Simulation summary

We ran r²SCAN+rVV10 on an MFM capacitor at V = 0 (film: Pca21 Hf0.5Zr0.5O2 (001), both electrodes: Mo (110)) (8 cation planes thick, ordered alloy, bcc Mo strained to fit the film, single domain, polarization counted from cubic fluorite, with Si in place of all the outermost cations at its top interface, at the bottom electrode) (remark: this method missed its lab check; an interface reacted; includes any change in the interface's bonding) and found that its change in electron barrier height on polarisation reversal (pointing away from the electrode minus towards it) is 0.05 eV, its ferroelectric modulation of the electron barrier height after scaling to a thick film (polarisation away from minus towards the electrode) is 0.05 eV and its effective interfacial screening length is 0.004 angstrom.
When a wurtzite-type AlN(0001) capacitor with Ni-terminated NiAl(001) electrodes at zero bias (8-cation-layer film, NiAl electrodes (CsCl structure) strained to the film's lattice, monodomain, sharp interfaces) is calculated with RPBE on r²SCAN+rVV10 geometries (remark: the same calculation in r2SCAN+rVV10 missed its lab check; the electrode is strained by up to 6.0%; includes any change in the interface's bonding), the change in electron barrier height on polarisation reversal (pointing away from the electrode minus towards it) is 0.56 eV.
We ran LDA on r²SCAN+rVV10 geometries on an MFM capacitor at V = 0 (film: Pca21 Hf0.5Zr0.5O2 (111), both electrodes: Ru (0001)) (6 cation planes thick, ordered alloy, hcp Ru strained to fit the film, abrupt single-domain model, polarization counted from cubic fluorite, with 1/2 H added for each outermost cation at its top interface, at the top electrode) (remark: the same calculation in r2SCAN+rVV10 missed its lab check; includes any change in the interface's bonding) and found that its change in electron barrier height on polarisation reversal (pointing away from the electrode minus towards it) is -0.05 eV.
When a shorted capacitor of polar (Pca21) Hf0.5Zr0.5O2 (001) between Si-ended CoSi2(001) electrodes (8 cation planes thick, ordered alloy, fluorite-type CoSi2 strained to fit the film, abrupt single-domain model, polarization counted from cubic fluorite, with 1 O removed for each outermost cation at its top interface, at the top electrode) is calculated with TASK on r²SCAN+rVV10 geometries (remark: the same calculation in r2SCAN+rVV10 missed its lab check; the electrode is strained by up to 5.1%; includes any change in the interface's bonding), the change in electron barrier height on polarisation reversal (pointing away from the electrode minus towards it) is 1.47 eV.
We ran spin-polarized r²SCAN+rVV10 on geometries relaxed without spin on a shorted metal/Al0.75Sc0.25N/metal structure ((0001)-oriented wurtzite film, Hf(0001) electrodes) (8-cation-layer film, minority cations ordered in zigzag chains, hcp-Hf electrodes strained to the film lattice, monodomain) (remark: the same calculation in r2SCAN+rVV10 missed its lab check; an interface reacted; includes any change in the interface's bonding) and found that its change in electron barrier height on polarisation reversal (pointing away from the electrode minus towards it) is -0.81 eV.
When a polar orthorhombic Hf0.5Zr0.5O2(111) thin film (space group Pca2_1) with silver (111) top and bottom electrodes shorted together (6-cation-layer film, cation-ordered, fcc Ag electrodes strained to the film's lattice, monodomain, sharp interfaces, polarization referenced to the cubic fluorite phase) is calculated with r²SCAN+rVV10 (remark: this method missed its lab check; the electrode is strained by up to 6.6%; an electrode reconstructed; includes any change in the interface's bonding), the change in electron barrier height on polarisation reversal (pointing away from the electrode minus towards it) is 0.68 eV, the ferroelectric modulation of the electron barrier height after scaling to a thick film (polarisation away from minus towards the electrode) is 0.97 eV and the effective interfacial screening length is 0.135 angstrom.
We ran PBEsol on r²SCAN+rVV10 geometries on a shorted capacitor of wurtzite AlN (0001) between Pt(111) electrodes (16 cation planes thick, fcc Pt strained to fit the film, abrupt single-domain model) (remark: the same calculation in r2SCAN+rVV10 missed its lab check; an electrode reconstructed; includes any change in the interface's bonding) and found that its change in electron barrier height on polarisation reversal (pointing away from the electrode minus towards it) is 0.02 eV.
When a shorted ferroelectric capacitor with P4mm PbTiO3(001) meeting the terminal Co plane of CoAl(001) at both interfaces (film: 17 cation layers, termination: PbO, electrodes: CoAl (CsCl prototype) strained to the film, model: abrupt single-domain) is calculated with RPBE on r²SCAN+rVV10 geometries (remark: the same calculation in r2SCAN+rVV10 missed its lab check; sensitive to spin; carriers spilled into the film in r2SCAN+rVV10, so barriers and fields reflect a pinned band edge, not the interface; includes any change in the interface's bonding), the change in electron barrier height on polarisation reversal (pointing away from the electrode minus towards it) is 0.75 eV.
When the Cr(001)/P4mm-PbTiO3(001)/Cr(001) junction in short circuit (TiO2-terminated film of 17 cation planes, bcc Cr electrodes coherently strained to the film, sharp interfaces, monodomain) is calculated with LDA on r²SCAN+rVV10 geometries (remark: the same calculation in r2SCAN+rVV10 missed its lab check; carriers spilled into the film in r2SCAN+rVV10, so barriers and fields reflect a pinned band edge, not the interface; includes any change in the interface's bonding), the change in electron barrier height on polarisation reversal (pointing away from the electrode minus towards it) is 0.44 eV.
We ran PBEsol with a finer k-mesh on r²SCAN+rVV10 geometries on a shorted capacitor of polar (Pca21) HfO2 (111) between Ir(111) electrodes (6 cation planes thick, fcc Ir strained to fit the film, abrupt single-domain model, polarization counted from cubic fluorite) (remark: the same calculation in r2SCAN+rVV10 missed its lab check; includes any change in the interface's bonding) and found that its change in electron barrier height on polarisation reversal (pointing away from the electrode minus towards it) is -0.13 eV.
We ran r²SCAN+rVV10 on a shorted capacitor of tetragonal (P4mm) BaTiO3 (001) between TiC(001) electrodes (16 cation planes thick, ending in TiO2 below and BaO above, rock-salt TiC strained to fit the film, abrupt single-domain model, at the top electrode) (remark: this method missed its lab check; the electrode is strained by up to 8.2%; sensitive to the k-mesh; carriers spilled into the film in r2SCAN+rVV10, so barriers and fields reflect a pinned band edge, not the interface; includes any change in the interface's bonding) and found that its change in electron barrier height on polarisation reversal (pointing away from the electrode minus towards it) is -0.51 eV, its ferroelectric modulation of the electron barrier height after scaling to a thick film (polarisation away from minus towards the electrode) is -0.56 eV and its effective interfacial screening length is -0.072 angstrom.
We ran PBEsol with a finer k-mesh on r²SCAN+rVV10 geometries on a shorted capacitor of tetragonal (P4mm) KNbO3 (001) between Al(001) electrodes (16 cation planes thick, ending in NbO2 below and KO above, fcc Al strained to fit the film, abrupt single-domain model, at the top electrode) (remark: the same calculation in r2SCAN+rVV10 missed its lab check; an electrode reconstructed; sensitive to the k-mesh; carriers spilled into the film in r2SCAN+rVV10, so barriers and fields reflect a pinned band edge, not the interface; includes any change in the interface's bonding) and found that its change in electron barrier height on polarisation reversal (pointing away from the electrode minus towards it) is 0.34 eV.
We ran r²SCAN+rVV10 on a wurtzite-type GaN(0001) capacitor with Si-terminated CoSi2(111) electrodes at zero bias (single-domain ferroelectric 8 cation planes thick, misfit taken up by straining fluorite-type CoSi2, abrupt interfaces) (remark: this method missed its lab check; an electrode reconstructed; a band edge is near the Fermi level in r2SCAN+rVV10, so carriers may spill into the film; includes any change in the interface's bonding) and found that its change in electron barrier height on polarisation reversal (pointing away from the electrode minus towards it) is -0.92 eV, its ferroelectric modulation of the electron barrier height after scaling to a thick film (polarisation away from minus towards the electrode) is -0.89 eV and its effective interfacial screening length is -0.029 angstrom.
When a wurtzite Al0.67Sc0.33N(0001) capacitor with short-circuited Al(111) electrodes (8 cation planes thick, ordered alloy with zigzag chains of the rarer cation, fcc Al strained to fit the film, abrupt single-domain model, with 1/3 N removed for each outermost cation at its top interface, at the bottom electrode) is calculated with r²SCAN+rVV10 (remark: this method missed its lab check; an electrode reconstructed; includes any change in the interface's bonding), the change in electron barrier height on polarisation reversal (pointing away from the electrode minus towards it) is -0.26 eV, the ferroelectric modulation of the electron barrier height after scaling to a thick film (polarisation away from minus towards the electrode) is -0.26 eV and the effective interfacial screening length is -0.011 angstrom.
When a shorted capacitor of polar (Pca21) Hf0.5Zr0.5O2 (001) between Ti-ended TiN(111) electrodes (8 cation planes thick, ordered alloy, rock-salt TiN strained to fit the film, abrupt single-domain model, polarization counted from cubic fluorite, with 1/2 F added for each outermost cation at its top interface, at the top electrode) is calculated with PBEsol with a finer k-mesh on r²SCAN+rVV10 geometries (remark: the same calculation in r2SCAN+rVV10 missed its lab check; sensitive to spin; includes any change in the interface's bonding), the change in electron barrier height on polarisation reversal (pointing away from the electrode minus towards it) is -0.18 eV.
We ran r²SCAN+rVV10 on a shorted ferroelectric capacitor with P4mm KNbO3(001) meeting the terminal Ru plane of RuAl(001) at both interfaces (film: 17 cation layers, termination: NbO2, electrodes: RuAl (CsCl prototype) strained to the film, model: abrupt single-domain) (remark: this method missed its lab check; the electrode is strained by up to 5.8%; sensitive to the k-mesh; carriers spilled into the film in r2SCAN+rVV10, so barriers and fields reflect a pinned band edge, not the interface; includes any change in the interface's bonding) and found that its change in electron barrier height on polarisation reversal (pointing away from the electrode minus towards it) is 0.89 eV, its ferroelectric modulation of the electron barrier height after scaling to a thick film (polarisation away from minus towards the electrode) is 1.29 eV and its effective interfacial screening length is 0.151 angstrom.
We ran spin-polarized r²SCAN+rVV10 on geometries relaxed without spin on a SrRuO3/t-PbTiO3 (P4mm)/SrRuO3 (001) junction with SrO-terminated electrodes at zero bias (short circuit) (17 cation planes thick, ending in TiO2, cubic perovskite SrRuO3 strained to fit the film, abrupt single-domain model, with Sn in place of all the outermost cations at its top interface, at the top electrode) (remark: the same calculation in r2SCAN+rVV10 missed its lab check; sensitive to spin; a band edge is near the Fermi level in r2SCAN+rVV10, so carriers may spill into the film; carriers spilled into the film in r2SCAN+rVV10, so barriers and fields reflect a pinned band edge, not the interface; includes any change in the interface's bonding) and found that its change in electron barrier height on polarisation reversal (pointing away from the electrode minus towards it) is 1.12 eV.
When the Pt(001)/P4mm-PbTiO3(001)/Pt(001) junction in short circuit (16 cation planes thick, ending in TiO2 below and PbO above, fcc Pt strained to fit the film, abrupt single-domain model, at the top electrode) is calculated with r²SCAN+rVV10 (remark: this method missed its lab check; a band edge is near the Fermi level in r2SCAN+rVV10, so carriers may spill into the film; includes any change in the interface's bonding), the change in electron barrier height on polarisation reversal (pointing away from the electrode minus towards it) is 0.24 eV, the ferroelectric modulation of the electron barrier height after scaling to a thick film (polarisation away from minus towards the electrode) is 0.27 eV and the effective interfacial screening length is 0.013 angstrom.
We ran PBEsol on r²SCAN+rVV10 geometries on a SrVO3/t-KNbO3 (P4mm)/SrVO3 (001) junction with VO2-terminated electrodes at zero bias (short circuit) (thickness 17 cation planes, terminated by KO, SrVO3 in the cubic perovskite structure strained to match the ferroelectric, abrupt junctions, single-domain state) (remark: the same calculation in r2SCAN+rVV10 missed its lab check; sensitive to the k-mesh; sensitive to spin; carriers spilled into the film in r2SCAN+rVV10, so barriers and fields reflect a pinned band edge, not the interface; includes any change in the interface's bonding) and found that its change in electron barrier height on polarisation reversal (pointing away from the electrode minus towards it) is 0.18 eV.
When a shorted capacitor of polar (Pca21) Hf0.5Zr0.5O2 (111) between Au(111) electrodes (6 cation planes thick, ordered alloy, fcc Au strained to fit the film, abrupt single-domain model, polarization counted from cubic fluorite) is calculated with r²SCAN+rVV10 (remark: this method missed its lab check; the electrode is strained by up to 7.2%; an electrode reconstructed; includes any change in the interface's bonding), the change in electron barrier height on polarisation reversal (pointing away from the electrode minus towards it) is 0.36 eV, the ferroelectric modulation of the electron barrier height after scaling to a thick film (polarisation away from minus towards the electrode) is 0.43 eV and the effective interfacial screening length is 0.060 angstrom.
We ran PBEsol with a finer k-mesh on r²SCAN+rVV10 geometries on a shorted metal-insulator-metal capacitor with RuAl(110) electrodes and a wurtzite GaN(0001) dielectric (8-cation-layer film, RuAl electrodes (CsCl structure) strained to the film's lattice, monodomain, sharp interfaces) (remark: the same calculation in r2SCAN+rVV10 missed its lab check; the electrode is strained by up to 7.6%; includes any change in the interface's bonding) and found that its change in electron barrier height on polarisation reversal (pointing away from the electrode minus towards it) is -0.35 eV.
We ran TASK on r²SCAN+rVV10 geometries on a shorted capacitor of tetragonal (P4mm) BaTiO3 (001) between SrO-ended SrRuO3(001) electrodes (17 cation planes thick, ending in TiO2, cubic perovskite SrRuO3 strained to fit the film, abrupt single-domain model, with Zr in place of all the outermost cations at its top interface, at the bottom electrode) (remark: the same calculation in r2SCAN+rVV10 missed its lab check; a band edge is near the Fermi level in r2SCAN+rVV10, so carriers may spill into the film; includes any change in the interface's bonding) and found that its change in electron barrier height on polarisation reversal (pointing away from the electrode minus towards it) is 1.05 eV.
We ran LDA on r²SCAN+rVV10 geometries on a SrNbO3/t-PbZr0.5Ti0.5O3 (P4mm)/SrNbO3 (001) junction with SrO-terminated electrodes at zero bias (short circuit) (17 cation planes thick, ending in (Zr,Ti)O2, ordered alloy, cubic perovskite SrNbO3 strained to fit the film, abrupt single-domain model) (remark: the same calculation in r2SCAN+rVV10 missed its lab check; sensitive to the k-mesh; carriers spilled into the film in r2SCAN+rVV10, so barriers and fields reflect a pinned band edge, not the interface; includes any change in the interface's bonding) and found that its change in electron barrier height on polarisation reversal (pointing away from the electrode minus towards it) is 0.77 eV.
We ran r²SCAN+rVV10 on a shorted ferroelectric capacitor with P4mm BaTiO3(001) meeting the terminal Co plane of CoAl(001) at both interfaces (film: 17 cation layers, termination: BaO, electrodes: CoAl (CsCl prototype) strained to the film, model: abrupt single-domain) (remark: this method missed its lab check; sensitive to spin; carriers spilled into the film in r2SCAN+rVV10, so barriers and fields reflect a pinned band edge, not the interface; includes any change in the interface's bonding) and found that its change in electron barrier height on polarisation reversal (pointing away from the electrode minus towards it) is 0.76 eV, its ferroelectric modulation of the electron barrier height after scaling to a thick film (polarisation away from minus towards the electrode) is 1.06 eV and its effective interfacial screening length is 0.137 angstrom.